Simulation summary

Crystal  Symmetry  Case  Functional  Remark  Result
NiTi2  Fm-3m, #225  -  DFT (PBE)  -  D(E) averaged from about 0.2 eV below to about 0.2 eV above EF 1.825 states/eV per atom; avg. Fermi velocity vF 2.060 10⁵ m/s
PbSi4CGe4  R3m, #160  at 2 GPa  PBE+rVV10L  -  D(E) averaged from about 0.2 eV below to about 0.2 eV above EF 0.239 states/eV per atom
InBSb2  P3m1, #156  -  DFT-LDA  -  D(E) averaged from about 0.2 eV below to about 0.2 eV above EF 0.229 states/eV per atom; avg. Fermi velocity vF 4.781 10⁵ m/s
TiN  Fm-3m, #225  at the lattice parameters of HfN  DFT (PBE)  -  D(E) averaged from about 0.2 eV below to about 0.2 eV above EF 0.546 states/eV per atom; avg. Fermi velocity vF 5.774 10⁵ m/s
Ti4CN3  Pm-3m, #221  at 7.5 GPa  BLYP  -  D(E) averaged from about 0.2 eV below to about 0.2 eV above EF 0.400 states/eV per atom
RuNiSi4  R-3m  -  DFT (PBE)  -  D(E) averaged from about 0.2 eV below to about 0.2 eV above EF 0.352 states/eV per atom
TaWSSe3  P3m1  -  r2SCAN+rVV10  -  D(E) averaged from about 0.2 eV below to about 0.2 eV above EF 0.416 states/eV per atom
B2 RhAl  -  -  DFT-LDA  -  D(E) averaged from about 0.2 eV below to about 0.2 eV above EF 0.265 states/eV per atom; avg. Fermi velocity vF 5.736 10⁵ m/s; polycrystalline shear modulus in the Voigt-Reuss-Hill approximation 99.18 GPa; Young's modulus (Voigt–Reuss–Hill average) 258.9 GPa; elastic stiffness constant C11 322.5 GPa; elastic stiffness constant C12 171.1 GPa
NiBNP  P-6m2, #187  -  DFT-LDA  -  D(E) averaged from about 0.2 eV below to about 0.2 eV above EF 0.525 states/eV per atom
W7Mo  P-4m2, #115  +1.6% strain along the [001] axis, no transverse cell relaxation  r2SCAN meta-GGA  -  D(E) averaged from about 0.2 eV below to about 0.2 eV above EF 0.299 states/eV per atom
PtPdNi2Si4  Pm, #6  (010) biaxial strain, ε = +1%  DFT-LDA  -  D(E) averaged from about 0.2 eV below to about 0.2 eV above EF 0.326 states/eV per atom; strain-induced change in total energy 1.499 meV per atom; direction-averaged in-plane stress σip (positive for tension) 2.041 GPa
InPbTe  R-3m, #166  -  vdW-DF-cx  -  D(E) averaged from about 0.2 eV below to about 0.2 eV above EF 0.219 states/eV per atom
La2CoSnO6  P4/mmm, #123  at 3 GPa  vdW-DF-C09  doubtful: the k-mesh, or the interpolation on it, may be too coarse  D(E) averaged from about 0.2 eV below to about 0.2 eV above EF 0.170 states/eV per atom; spin polarisation near the Fermi level -20.02 %
Ta4WC5  R-3m, #166  -  revPBE  -  D(E) averaged from about 0.2 eV below to about 0.2 eV above EF 0.337 states/eV per atom
Ta3VSe8  -  two-dimensional (2D) nanosheet  r2SCAN meta-GGA  -  D(E) averaged from about 0.2 eV below to about 0.2 eV above EF 0.352 states/eV per atom; spin polarisation near the Fermi level -30.67 %
AgGaTe2  R3m, #160  -  rev-vdW-DF2  -  D(E) averaged from about 0.2 eV below to about 0.2 eV above EF 0.587 states/eV per atom; avg. Fermi velocity vF 6.238 10⁵ m/s